| Compound | Symmetry | System | Method | Remark | Result |
|---|---|---|---|---|---|
| H interstitial near the HfO$_2$/GaN(0001) interface | - | 0.1 Å into the GaN from interface 2, the N face, (000-1), of GaN against HfO2, bonded to 1 N at charge +1, bonded to 3 Hf at charge -1, Fermi level at the VBM of GaN, against H2 molecules | r2SCAN meta-GGA | one site in one model; not checked against measurements | ΔE$_f$, charge state +1 -2.04 eV |
| Si(111), with one OH on each top Si atom | - | ordered monolayer of the silanetriol C18H40O3Si (O-H* + R-Si(OH)3 → O-Si(OH)2R* + H2O, R = octadecyl), 3.91 molecules per nm², 2 per cell | r2SCAN+rVV10 on rev-vdW-DF2 geometries | this kind of calculation missed its lab check; such changes were mostly too negative; the silanes aren't cross-linked | surface-dipole contribution to the work function change on coating (vacuum-level step, no band bending) 0.21 eV |
| baddeleyite (ZrO$_2$) | - | platinum-for-zirconium substitution, charge +1, spin 1/2, about C1 symmetry, nucleus: O with 3 Zr at 2.05 to 2.19 Å, 2.79 Å from the atom with the most spin | HSE06 hybrid DFT | - | ¹⁷O isotropic hyperfine coupling constant -5.01 MHz; anisotropic ¹⁷O hyperfine coupling constant b (A∥ = a + 2b) -4.88 MHz; electric quadrupole interaction constant eQV_zz/h of O-17 0.99 MHz; quadrupole asymmetry parameter 0.84; site spin magnetisation (Voronoi-cell integration) 0.027 electrons; integrated s spin density inside the atomic PAW sphere 0.001 electrons |
| 4H-SiC | P6$_3$mc | phosphorus–phosphorus complex (P$_\text{Si}$–P$_\text{C}$), on the hexagonal site of C and the quasi-cubic site of Si, net spin 0 μB at charge +2 and 1 μB at charge +1 | DD-r2SCAN | one charge is never the lowest (negative U); the pair isn't bound at some charges; from an extrapolated curve; such barriers missed their lab check, and real ones can be far lower | classical activation energy for electron capture at charge +2, from the CC diagram 0.11 eV; Marcus electron-capture barrier, q = +2 0.02 eV; Marcus hole-capture barrier, q = +1 1.41 eV |
| sapphire (Al$_2$O$_3$) | - | rhodium-for-aluminum substitution, charge -1, spin 1/2, about C1 symmetry, nucleus: Rh with 6 O at 2.03 to 2.21 Å, part of the defect and with the most spin | r2SCAN on HSE06 geometries | transition-metal guests' couplings missed their lab check; the orbital term is left out, and may be large | Fermi contact hyperfine coupling of ¹⁰³Rh 65.1 MHz; anisotropic ¹⁰³Rh hyperfine constant b (A∥ = a + 2b) -25.7 MHz |
| F in-diffusion saddle point for the Si termination of PtSi(011) | - | axes b < a < c, the most weakly bound atom of an adsorbed layer of 10.1 F atoms/nm² (8 per cell), with the others left on the surface, between its most stable site on the surface and that up to 2.37 Å deep | rev-vdW-DF2 | the layer reconstructs the surface, and other reconstructions may be lower; the saddle leads to a state with a displaced host atom; the saddle leads to a state with another adatom moved | maximum displacement d$_{max}$ of any host atom in response to all F in the supercell 2.08 Å; host-lattice strain energy per cell due to all F atoms 5.29 eV |
| amorphous oxide of In and Ga in the atomic ratio 1:1 | - | O atom (bonded to 1 In and 2 Ga; 2.77 Å from the defect) at an O vacancy holding one H (charge -1; as H on metal; the missing O was bonded to 2 In and 2 Ga; nearest metals Ga at 2.3 Å, In at 2.3 Å, Ga at 2.5 Å, In at 2.7 Å and Ga at 2.8 Å) | r2SCAN meta-GGA | such values missed their lab check; a learned potential made the glass; it may ionize in a larger cell; metals trap two of the electrons, and in HSE06 such forms are almost never as stable as charge +1 | ¹⁷O quadrupole coupling C_Q (eQV_zz/h) 5.09 MHz; η (EFG) 0.66 |
| ligand redistribution IrCl(CO)$_3$(g) + Al(C$_2$H$_5$)$_3$(g) → Ir(C$_2$H$_5$)(CO)$_3$(g) + Al(C$_2$H$_5$)$_2$Cl(g) | - | - | transition-state theory with Eckart tunneling on r2SCAN-D4//ωB97X-D3(BJ) | not checked against measurements; overstated, as the saddle lies below the reactants | log₁₀ of the second-order rate constant (cm³ molecule⁻¹ s⁻¹) in the infinite-pressure limit at 100 °C -10.8; log₁₀ of the second-order rate constant (cm³ molecule⁻¹ s⁻¹) in the infinite-pressure limit at 200 °C -12.1; log₁₀ of the second-order rate constant (cm³ molecule⁻¹ s⁻¹) in the infinite-pressure limit at 300 °C -12.8; log₁₀ of the second-order rate constant (cm³ molecule⁻¹ s⁻¹) in the infinite-pressure limit at 400 °C -13.4 |
| amorphous oxide with a metal composition of In:Ga:Zn = 1:1:4 | - | O atom (bonded to 1 In and 3 Zn at 1.98 to 2.12 Å), defect-free, quenched sample 5 | r2SCAN with semicore states | such values missed their lab check; a learned potential made the glass | ¹⁷O quadrupole coupling C_Q (eQV_zz/h) -2.02 MHz |
| ZrSiO4 | I41/amd | vacancy of O next to a vacancy of Si, charge -1, spin 1/2, about C1 symmetry, nucleus: O with 1 Si at 1.62 Å and 2 Zr at 2.27 to 2.28 Å, 2.23 Å from the atom with the most spin | HSE06 hybrid DFT | this charge is never the stable one | ¹⁷O isotropic hyperfine coupling constant -74.9 MHz; anisotropic ¹⁷O hyperfine coupling constant b (A∥ = a + 2b) -13.5 MHz; electric quadrupole interaction constant eQV_zz/h of O-17 -3.85 MHz; quadrupole asymmetry parameter 0.87; site spin magnetisation (Voronoi-cell integration) 0.081 electrons; integrated s spin density inside the atomic PAW sphere 0.009 electrons |
| the gas-phase abstraction Ir(EtCp)(CO)2 + OH → Ir(cyclo[C(CH2CH2)CHCHCHCH])(CO)2 + H2O | - | - | PBE0-D3(BJ)//ωB97X-D3(BJ) | the same calculation in ωB97M-V missed its lab check on activation energies | enthalpy of activation at 298 K (doublet pathway, from separated reactants) -23.0 kJ mol⁻¹ |
| amorphous Zn2SiO4 | - | reaction Zn-O + H2 → Zn-H + H-O of one molecule with one Zn-O bond, at one 1.87 Å bond picked as typical, with the attacked Zn bonded to 4 O, and the leaving O to 1 Si and 2 Zn at angles of 111° and 127° to the bond | r2SCAN on r2SCAN+rVV10 geometries | not checked against measurements; a learned potential made the glass; the search is unsure in glasses with a metal | E(pre-reaction complex) − E(empty glass) − E(free molecule) 0.02 eV |
| added hydrogen atom in amorphous Ta$_{50}$Si$_{20}$N$_{30}$ | - | in one cell, at the highest saddle of the easiest endless path, with nearby atoms Si 1.53, Ta 2.23, Ta 2.41 Å away, without zero-point energy | RPBE on rescaled r2SCAN geometries | not checked against measurements; for H in metallic glasses such barriers are mostly above the measured ones; a learned potential made the glass | activation energy for permeation per atom relative to H$_2$ gas 1.06 eV; activation barrier for diffusion 1.10 eV |
| wurtzite-phase Zn$_{0.67}$Mg$_{0.33}$O (0001) layer between two grounded Al-terminated IrAl (001) contacts | - | 8 cation planes thick, ordered alloy with zigzag chains of the rarer cation, CsCl-type IrAl strained to fit the film, single domain, at the interface that the polarization points toward | r2SCAN+rVV10 | not checked against measurements; the electrode is strained by up to 6.2%; an interface reacted; the film reconstructed here | areal number density of film O to electrode Al contacts 7.3 per nm²; shortest contact distance between film O and electrode Al atoms 1.75 Å; average O(film)–Al(electrode) contact distance 1.81 Å; areal number density of film Zn to electrode Al contacts 6.1 per nm²; shortest contact distance between film Zn and electrode Al atoms 2.54 Å; average Zn(film)–Al(electrode) contact distance 2.70 Å |
| initially bare Ru(0001), then modified (added N: 1.3 per nm²) | - | recoil ejection of N from the surface, kick along the outward normal to the N atom, which has 3 N-Ru bonds to the surface and is outermost, 0.76 nm² cell at 0 K, one trajectory after a recoil of 6.583 eV | r2SCAN molecular dynamics | - | maximum attractive force on the departing N atom 5.79 eV/Å; displacement of N along the outward surface normal at the maximum restoring force 0.88 Å; polar emission angle as the N comes clear of the surface 4 °; in-plane E$_k$ of the N recoil as it escapes the surface 0.00 eV; lattice kinetic energy as the departing N atom clears the slab 0.25 eV; maximum substrate atom displacement at the moment of N escape 0.15 Å |
| substitutional Cl on an outer-layer S site of a free-standing TiS$_3$ monolayer | - | - | r2SCAN+rVV10 | a lower bound, as the guest's own compounds aren't counted; not checked against measurements | neutral dopant formation energy in Ti-rich conditions with Cl$_2$(g) as the Cl reference -1.31 eV; neutral dopant formation energy in S-rich conditions with Cl$_2$(g) as the Cl reference 0.18 eV |